Computed values

crystal; case; method; remark; E_a(molecular desorption, 250 °C) in the Arrhenius rate law [eV]; base-10 logarithm of the rate constant for desorption of the intact molecule in s⁻¹ at 150 °C; base-10 logarithm of the rate constant for desorption of the intact molecule in s⁻¹ at 250 °C; base-10 logarithm of the rate constant for desorption of the intact molecule in s⁻¹ at 350 °C; base-10 logarithm of the rate constant for desorption of the intact molecule in s⁻¹ at 450 °C
SiOCH, modeled as methylated amorphous SiO2 with 2.8 Si-CH3 and 1.4 OH per nm²; (3-aminopropyl)triethoxysilane adsorbed, 1.45 nm² periodic slab model; transition-state theory on rev-vdW-DF2//r²SCAN+rVV10; "not checked against measurements; one patch of a glass that a learned potential made; the slab may have a lower form"; 1.16; 7.1; 9.7; 11.5; 12.8